Calculated properties

[DFT (r2SCAN)] Sr₂AuO₂Cl(0001) surface (R3̄m, no. 166), another cut (remark: may be polar): surface energy = 1.48 J/m2